{"formula": "SiMe3(NHSiMe3) adsorbed on Ru(0001), with a quarter layer of O in hcp hollows (2×2)", "case": "coverage 0.99 per nm², intact", "xc": "rev-vdW-DF2", "remark": "not checked against measurements", "energy of adsorption, negative when adsorption is favorable [eV]": -1.11}
{"formula": "hexafluoroacetylacetone (enol) adsorbed on Si(100)-(2×1), with one Cl on each dimer atom", "case": "coverage 0.85 per nm², intact", "xc": "ωB97M-V//r2SCAN+rVV10", "remark": "not checked against measurements", "energy of adsorption, negative when adsorption is favorable [eV]": -0.44}
{"formula": "CrCp2 adsorbed on α-cristobalite SiO2(101) with 4.9 single silanols per nm²", "case": "coverage 0.61 per nm², intact", "xc": "rev-vdW-DF2//r2SCAN+rVV10", "remark": "the same calculation in r2SCAN+rVV10 missed its lab check", "energy of adsorption, negative when adsorption is favorable [eV]": -0.63}
{"formula": "H₂ on O/Mo(110) at an O precoverage of 8.0 atoms/nm²", "case": "surface cell area 1.12 nm²", "xc": "RPBE//rev-vdW-DF2", "remark": "the same calculation in rev-vdW-DF2 missed its lab check on clean surfaces", "E_ad (negative = bound) [eV]": 0.02}
{"formula": "adsorbed MoCl₅ on Si-terminated tetragonal MoSi₂(112)", "xc": "r2SCAN+rVV10//rev-vdW-DF2", "remark": "the same calculation in rev-vdW-DF2 missed its lab check; some starts fell apart, so it may be short-lived", "E_ad (negative = bound) [eV]": -3.75, "formation energy relative to Mo(s), HCl(g) and H₂(g) [eV]": -4.52}
{"formula": "SiCl₂I₂ adsorbed on the Co/Si termination of CoSi(100)", "xc": "RPBE//rev-vdW-DF2", "remark": "the same calculation in rev-vdW-DF2 missed its lab check; an adsorbed state has a lower form, perhaps behind a barrier", "E_ad (negative = bound) [eV]": -0.20, "E_form using HCl, SiH₄, HI and H₂ gases as references [eV]": -2.70}
{"formula": "NF₃ adsorbate on a hydroxylated α-Al₂O₃(0001) surface with a bridging OH coverage of 15.3 per nm²", "case": "associative (non-dissociative) adsorption at 0.73 nm⁻²", "xc": "ωB97M-V//r2SCAN+rVV10", "remark": "not checked against measurements", "energy of adsorption, negative when adsorption is favorable [eV]": -0.24}
{"formula": "SiMe3(NMe2) adsorbed on 4H-SiC(0001), with one H on each top Si atom", "case": "associative (non-dissociative) adsorption at 1.02 nm⁻²", "xc": "ωB97M-V//r2SCAN+rVV10", "remark": "not checked against measurements", "energy of adsorption, negative when adsorption is favorable [eV]": -0.53}
{"formula": "ClF3 adsorbed on hydroxylated monoclinic HfO2(-111), with 2.3 terminal OH and 2.3 bridging OH per nm²", "case": "coverage 0.76 per nm², intact", "xc": "ωB97M-V//r2SCAN+rVV10", "remark": "not checked against measurements; partly dissociated, with a bond stretched by over 18%; at best metastable, as a reacted form is lower in r2SCAN+rVV10", "energy of adsorption, negative when adsorption is favorable [eV]": -1.64}
{"formula": "C₂H₆ adsorption on TiN(111) carrying a complete O overlayer in the positions of the next N plane", "case": "associative (non-dissociative) adsorption at 1.08 nm⁻²", "xc": "rev-vdW-DF2", "remark": "not checked against measurements; an idealized termination", "energy of adsorption, negative when adsorption is favorable [eV]": -0.18}
{"formula": "SiMe3(NMe2) adsorbed on Si0.5Ge0.5(100)-(2×1), with one H on each dimer atom", "case": "associative (non-dissociative) adsorption at 0.82 nm⁻²", "xc": "r2SCAN+rVV10", "remark": "not checked against measurements; one random arrangement of the alloy", "energy of adsorption, negative when adsorption is favorable [eV]": -0.47}
{"formula": "SiHCl3 adsorbed on bare CoSi2(111), ending in a Si-Co-Si trilayer", "case": "coverage 0.91 per nm², intact", "xc": "r2SCAN+rVV10 in VASP", "remark": "not checked against measurements; at best metastable, as a reacted form is lower in r2SCAN+rVV10", "energy of adsorption, negative when adsorption is favorable [eV]": -0.41}
{"formula": "TiCl₄ on unpassivated Cu₂O(111)", "case": "associative (non-dissociative) adsorption at 0.81 nm⁻²", "xc": "RPA@PBEsol//r2SCAN+rVV10", "remark": "not checked against measurements; distant slab atoms move, so it may depend on the cell's size; the surface is metastable, as it has a lower form", "energy of adsorption, negative when adsorption is favorable [eV]": -2.95}
{"formula": "Zr(NMe2)4 adsorbed on hydroxylated monoclinic ZrO2(-111), with 4.5 bridging OH per nm²", "case": "associative (non-dissociative) adsorption at 0.75 nm⁻²", "xc": "RPBE-D3//r2SCAN+rVV10", "remark": "not checked against measurements; a bond of the surface opens", "energy of adsorption, negative when adsorption is favorable [eV]": -2.48}
{"formula": "HCN adsorbed on Si-terminated Mo3Si(110)", "xc": "optB88-vdW//rev-vdW-DF2", "remark": "the same calculation in rev-vdW-DF2 missed its lab check", "E_ad (negative = bound) [eV]": -1.44, "E_f [CH₄(g)/NH₃(g)/H₂(g) reference] [eV]": 1.66}
{"formula": "Ta(NtBu)(NEt2)3 adsorbed on β-Si3N4(0001) with 6.0 F and 6.0 NH per nm²", "case": "coverage 0.67 per nm², intact", "xc": "rev-vdW-DF2//r2SCAN+rVV10", "remark": "not checked against measurements", "energy of adsorption, negative when adsorption is favorable [eV]": -0.75}